Calculated properties

According to LDA, monoclinic (P21/c) Hf0.5Zr0.5O2 with Ga on 6.25% of the cation sites and Ta on 6.25% of the cation sites (stress-free, one quasi-random Hf14Zr14Ga2Ta2O64 cell) (remark: not checked against measurements) has a short lattice constant of the pseudocubic cell of 5.046 Å, a pseudocubic lattice parameter b_pc, with a_pc ≤ b_pc ≤ c_pc of 5.122 Å and a longest pseudocubic lattice constant of 5.229 Å.
According to HSE06, Ce-doped monoclinic (P21/c) HfO2 with 6.25% of the cation sites substituted, the dopants filling adjacent cation planes in turn, normal to the polar phase's c axis (no external stress, supercell composition Hf30Ce2O64) (remark: not checked against measurements) has a short lattice constant of the pseudocubic cell of 5.155 Å, a pseudocubic lattice parameter b_pc, with a_pc ≤ b_pc ≤ c_pc of 5.192 Å and a longest pseudocubic lattice constant of 5.333 Å.
At the r²SCAN+rVV10 level, tetragonal P42/nmc Hf0.5Zr0.5O2 with Ce substituting 12.5% of the cations (epitaxially strained to the (111) plane of the polar phase at -2% biaxial strain, in its own lowest-energy orientation, single Hf14Zr14Ce4O64 SQS) (remark: not checked against measurements; the tetragonal cell is distorted, and is tetragonal only on average) shows a short lattice constant of the pseudocubic cell of 5.115 Å, a pseudocubic lattice parameter b_pc, with a_pc ≤ b_pc ≤ c_pc of 5.122 Å and a longest pseudocubic lattice constant of 5.246 Å.
According to r²SCAN, the P21/c monoclinic phase of HfO2 with Si dopants occupying 6.25% of cation sites (epitaxially strained to the (111) plane of the polar phase at -2% biaxial strain, in its own lowest-energy orientation, single Hf30Si2O64 SQS) (remark: not checked against measurements; the monoclinic phase is strongly distorted) has a short lattice constant of the pseudocubic cell of 5.005 Å, a pseudocubic lattice parameter b_pc, with a_pc ≤ b_pc ≤ c_pc of 5.139 Å and a longest pseudocubic lattice constant of 5.362 Å.
According to r²SCAN, the polar Pca2₁ phase of ZrO2 with 3.12 cat.% Ca and compensating vacancies on 1.56% of O sites (epitaxially strained to the (111) plane of the polar phase at -2% biaxial strain, in its own lowest-energy orientation, single Zr31CaO63 SQS) (remark: not checked against measurements) has a short lattice constant of the pseudocubic cell of 5.044 Å, a pseudocubic lattice parameter b_pc, with a_pc ≤ b_pc ≤ c_pc of 5.087 Å and a longest pseudocubic lattice constant of 5.242 Å.
At the r²SCAN level, monoclinic (P21/c) HfO2 with Lu on 12.5% of the cation sites and compensating vacancies on 3.12% of the O sites (stress-free, one quasi-random Hf28Lu4O62 cell) (remark: not checked against measurements) shows a short lattice constant of the pseudocubic cell of 5.164 Å, a pseudocubic lattice parameter b_pc, with a_pc ≤ b_pc ≤ c_pc of 5.185 Å and a longest pseudocubic lattice constant of 5.325 Å.
At the r²SCAN+rVV10 level, Gd-doped m-HfO2 (P21/c), 12.5 cat% Gd, with 3.12% compensating O vacancies (epitaxially strained to the (111) plane of the polar phase at +2% biaxial strain, in its own lowest-energy orientation, single Hf28Gd4O62 SQS) (remark: not checked against measurements) shows a short lattice constant of the pseudocubic cell of 5.009 Å, a pseudocubic lattice parameter b_pc, with a_pc ≤ b_pc ≤ c_pc of 5.145 Å and a longest pseudocubic lattice constant of 5.326 Å.
According to PBEsol, Pbca-ZrO2 (antipolar orthorhombic polymorph) (in-plane cell vectors of the polar phase's (111) plane scaled by +3% biaxial strain, own orientation of lowest energy) (remark: not checked against measurements) has a short lattice constant of the pseudocubic cell of 5.099 Å, a pseudocubic lattice parameter b_pc, with a_pc ≤ b_pc ≤ c_pc of 5.126 Å and a longest pseudocubic lattice constant of 5.314 Å.
At the r²SCAN level, tetragonal (P42/nmc) ZrO2 with Ca on 6.25% of the cation sites and W on 6.25% of the cation sites (stress-free, one quasi-random Zr28Ca2W2O64 cell) (remark: not checked against measurements; the tetragonal cell is distorted, and is tetragonal only on average) shows a short lattice constant of the pseudocubic cell of 5.107 Å, a pseudocubic lattice parameter b_pc, with a_pc ≤ b_pc ≤ c_pc of 5.113 Å and a longest pseudocubic lattice constant of 5.268 Å.
At the LDA level, Gd/Nb co-doped tetragonal ZrO2 (P42/nmc) with 12.5% Gd and 12.5% Nb on the cation sites (no applied stress, one SQS realization with cell contents Zr24Gd4Nb4O64) (remark: not checked against measurements) shows a short lattice constant of the pseudocubic cell of 5.068 Å, a pseudocubic lattice parameter b_pc, with a_pc ≤ b_pc ≤ c_pc of 5.085 Å and a longest pseudocubic lattice constant of 5.127 Å.
At the r²SCAN level, polar orthorhombic (Pca21) Hf0.5Zr0.5O2 with Al on 6.25% of the cation sites and compensating vacancies on 1.56% of the O sites (clamped to the polar phase's (111) plane at 0% biaxial strain, in its own lowest orientation, one quasi-random Hf15Zr15Al2O63 cell) (remark: not checked against measurements) shows a short lattice constant of the pseudocubic cell of 5.032 Å, a pseudocubic lattice parameter b_pc, with a_pc ≤ b_pc ≤ c_pc of 5.058 Å and a longest pseudocubic lattice constant of 5.266 Å.
According to PBEsol, tetragonal P42/nmc HfO2 with Sn substituting 6.25% of the cations (epitaxially strained to the (111) plane of the polar phase at 0% biaxial strain, in its own lowest-energy orientation, single Hf30Sn2O64 SQS) (remark: not checked against measurements; the tetragonal cell is distorted, and is tetragonal only on average) has a short lattice constant of the pseudocubic cell of 5.058 Å, a pseudocubic lattice parameter b_pc, with a_pc ≤ b_pc ≤ c_pc of 5.066 Å and a longest pseudocubic lattice constant of 5.202 Å.
At the r²SCAN level, gadolinium-doped Hf0.5Zr0.5O2, antipolar orthorhombic phase (Pbca), 6.25% of cation sites doped, 1.56% of oxygen sites vacant as compensation (epitaxially strained to the (001) plane of the polar phase at -3% biaxial strain, in its own lowest-energy orientation, single Hf15Zr15Gd2O63 SQS) (remark: not checked against measurements) shows a short lattice constant of the pseudocubic cell of 4.918 Å, a pseudocubic lattice parameter b_pc, with a_pc ≤ b_pc ≤ c_pc of 5.126 Å and a longest pseudocubic lattice constant of 5.317 Å.
At the PBEsol level, Sc-doped m-Hf0.5Zr0.5O2 (space group P21/c), 6.25 cat.% Sc, with 1.56% compensating and 1.56% uncompensated vacancies on the O sites (no applied stress, one SQS realization with cell contents Hf15Zr15Sc2O62) (remark: not checked against measurements) shows a short lattice constant of the pseudocubic cell of 5.116 Å, a pseudocubic lattice parameter b_pc, with a_pc ≤ b_pc ≤ c_pc of 5.181 Å and a longest pseudocubic lattice constant of 5.280 Å.
According to r²SCAN, the nonpolar orthorhombic Pbcn polymorph of HfO2 at an Ge cation fraction of 25% (no applied stress, one SQS realization with cell contents Hf24Ge8O64) (remark: not checked against measurements) has a short lattice constant of the pseudocubic cell of 4.804 Å, a pseudocubic lattice parameter b_pc, with a_pc ≤ b_pc ≤ c_pc of 5.085 Å and a longest pseudocubic lattice constant of 5.597 Å.
At the LDA level, monoclinic (P21/c) Hf0.5Zr0.5O2 with Ca on 6.25% of the cation sites and Nb on 12.5% of the cation sites (stress-free, one quasi-random Hf13Zr13Nb4Ca2O64 cell) (remark: not checked against measurements) shows a short lattice constant of the pseudocubic cell of 5.063 Å, a pseudocubic lattice parameter b_pc, with a_pc ≤ b_pc ≤ c_pc of 5.159 Å and a longest pseudocubic lattice constant of 5.218 Å.
At the r²SCAN level, antipolar orthorhombic (Pbca) HfO2 (clamped to the polar phase's (011) plane at -2% biaxial strain, in its own lowest orientation) (remark: not checked against measurements) shows a short lattice constant of the pseudocubic cell of 5.007 Å, a pseudocubic lattice parameter b_pc, with a_pc ≤ b_pc ≤ c_pc of 5.051 Å and a longest pseudocubic lattice constant of 5.142 Å.
According to PBEsol, P21/c-phase ZrO2 with 6.25% of cation sites Al, 6.25% of cation sites Sc and 3.12% of O sites vacant to compensate charge (no applied stress, one SQS realization with cell contents Zr28Al2Sc2O62) (remark: not checked against measurements) has a short lattice constant of the pseudocubic cell of 5.133 Å, a pseudocubic lattice parameter b_pc, with a_pc ≤ b_pc ≤ c_pc of 5.166 Å and a longest pseudocubic lattice constant of 5.270 Å.
According to LDA, monoclinic (P21/c) ZrO2 with uncompensated vacancies on 3.12% of the O sites (clamped to the polar phase's (001) plane at +2% biaxial strain, in its own lowest orientation, Zr32O62 cell) (remark: not checked against measurements) has a short lattice constant of the pseudocubic cell of 5.103 Å, a pseudocubic lattice parameter b_pc, with a_pc ≤ b_pc ≤ c_pc of 5.118 Å and a longest pseudocubic lattice constant of 5.316 Å.
According to r²SCAN+rVV10, aluminum-doped ZrO2, antipolar orthorhombic phase (Pbca), 6.25% of cation sites doped, 1.56% of oxygen sites vacant as compensation (epitaxially strained to the (001) plane of the polar phase at +3% biaxial strain, in its own lowest-energy orientation, single Zr30Al2O63 SQS) (remark: not checked against measurements) has a short lattice constant of the pseudocubic cell of 4.893 Å, a pseudocubic lattice parameter b_pc, with a_pc ≤ b_pc ≤ c_pc of 5.195 Å and a longest pseudocubic lattice constant of 5.414 Å.
According to r²SCAN+rVV10, monoclinic (P21/c) HfO2 with Mn on 9.38% of the cation sites and compensating vacancies on 4.69% of the O sites (stress-free, one quasi-random Hf29Mn3O61 cell) (remark: not checked against measurements) has a short lattice constant of the pseudocubic cell of 5.117 Å, a pseudocubic lattice parameter b_pc, with a_pc ≤ b_pc ≤ c_pc of 5.132 Å and a longest pseudocubic lattice constant of 5.283 Å.
At the PBEsol level, the polar Pca2₁ phase of Hf0.5Zr0.5O2 with 6.25 cat.% Ga and compensating vacancies on 1.56% of O sites (epitaxially strained to the (001) plane of the polar phase at +2% biaxial strain, in its own lowest-energy orientation, single Hf15Zr15Ga2O63 SQS) (remark: not checked against measurements) shows a short lattice constant of the pseudocubic cell of 4.965 Å, a pseudocubic lattice parameter b_pc, with a_pc ≤ b_pc ≤ c_pc of 5.123 Å and a longest pseudocubic lattice constant of 5.340 Å.
At the r²SCAN level, HfO2 in the antipolar Pbca structure with a cation-site Ce doping level of 6.25% (no applied stress, one SQS realization with cell contents Hf30Ce2O64) shows a short lattice constant of the pseudocubic cell of 5.037 Å, a pseudocubic lattice parameter b_pc, with a_pc ≤ b_pc ≤ c_pc of 5.091 Å and a longest pseudocubic lattice constant of 5.248 Å.
According to r²SCAN+rVV10, polar orthorhombic (Pca21) HfO2 with uncompensated vacancies on 1.56% of the O sites (clamped to the polar phase's (111) plane at 0% biaxial strain, in its own lowest orientation, Hf32O63 cell) (remark: not checked against measurements) has a short lattice constant of the pseudocubic cell of 5.016 Å, a pseudocubic lattice parameter b_pc, with a_pc ≤ b_pc ≤ c_pc of 5.035 Å and a longest pseudocubic lattice constant of 5.229 Å.
According to r²SCAN, tetragonal (P42/nmc) Hf0.5Zr0.5O2 with La on 6.25% of the cation sites, compensating vacancies on 1.56% of the O sites and uncompensated vacancies on 1.56% of the O sites (stress-free, one quasi-random Hf15Zr15La2O62 cell) (remark: not checked against measurements; the tetragonal cell is distorted, and is tetragonal only on average) has a short lattice constant of the pseudocubic cell of 5.113 Å, a pseudocubic lattice parameter b_pc, with a_pc ≤ b_pc ≤ c_pc of 5.128 Å and a longest pseudocubic lattice constant of 5.223 Å.
At the r²SCAN+rVV10 level, Y-doped tetragonal (P42/nmc) HfO2 with Y on 6.25% of cation sites and compensating vacancies on 1.56% of O sites (epitaxially strained to the (111) plane of the polar phase at +2% biaxial strain, in its own lowest-energy orientation, single Hf30Y2O63 SQS) (remark: not checked against measurements; the tetragonal cell is distorted, and is tetragonal only on average) shows a short lattice constant of the pseudocubic cell of 5.092 Å, a pseudocubic lattice parameter b_pc, with a_pc ≤ b_pc ≤ c_pc of 5.105 Å and a longest pseudocubic lattice constant of 5.204 Å.
According to r²SCAN, monoclinic P21/c Hf0.5Zr0.5O2 (epitaxially strained to the (001) plane of the polar phase at +2% biaxial strain, in its own lowest-energy orientation, single Hf16Zr16O64 SQS) (remark: not checked against measurements) has a short lattice constant of the pseudocubic cell of 5.147 Å, a pseudocubic lattice parameter b_pc, with a_pc ≤ b_pc ≤ c_pc of 5.152 Å and a longest pseudocubic lattice constant of 5.372 Å.
At the r²SCAN level, Ga/Nb-codoped ZrO2 in the antipolar Pbca phase, 3.12 cation% Ga and 3.12 cation% Nb (no applied stress, one SQS realization with cell contents Zr30GaNbO64) (remark: not checked against measurements) shows a short lattice constant of the pseudocubic cell of 5.035 Å, a pseudocubic lattice parameter b_pc, with a_pc ≤ b_pc ≤ c_pc of 5.087 Å and a longest pseudocubic lattice constant of 5.253 Å.
According to HSE06, monoclinic (P21/c) Hf0.5Zr0.5O2 with Al on 6.25% of the cation sites, Si on 3.12% of the cation sites and compensating vacancies on 1.56% of the O sites (stress-free, one quasi-random Zr15Hf14Al2SiO63 cell) (remark: not checked against measurements) has a short lattice constant of the pseudocubic cell of 5.123 Å, a pseudocubic lattice parameter b_pc, with a_pc ≤ b_pc ≤ c_pc of 5.127 Å and a longest pseudocubic lattice constant of 5.328 Å.
At the PBEsol level, tetragonal (P42/nmc) Hf0.5Zr0.5O2 with La on 6.25% of the cation sites and compensating vacancies on 1.56% of the O sites (clamped to the polar phase's (001) plane at -3% biaxial strain, in its own lowest orientation, one quasi-random Hf15Zr15La2O63 cell) (remark: not checked against measurements; the tetragonal cell is distorted, and is tetragonal only on average) shows a short lattice constant of the pseudocubic cell of 4.908 Å, a pseudocubic lattice parameter b_pc, with a_pc ≤ b_pc ≤ c_pc of 5.113 Å and a longest pseudocubic lattice constant of 5.268 Å.
At the r²SCAN+rVV10 level, the P21/c monoclinic phase of Hf0.5Zr0.5O2 with Ge dopants occupying 9.38% of cation sites (no applied stress, one SQS realization with cell contents Zr15Hf14Ge3O64) (remark: not checked against measurements) shows a short lattice constant of the pseudocubic cell of 5.093 Å, a pseudocubic lattice parameter b_pc, with a_pc ≤ b_pc ≤ c_pc of 5.108 Å and a longest pseudocubic lattice constant of 5.349 Å.
At the LDA level, tetragonal (P42/nmc) ZrO2 with Si on 6.25% of the cation sites (clamped to the polar phase's (111) plane at +2% biaxial strain, in its own lowest orientation, one quasi-random Zr30Si2O64 cell) (remark: not checked against measurements; the tetragonal cell is distorted, and is tetragonal only on average) shows a short lattice constant of the pseudocubic cell of 5.031 Å, a pseudocubic lattice parameter b_pc, with a_pc ≤ b_pc ≤ c_pc of 5.095 Å and a longest pseudocubic lattice constant of 5.160 Å.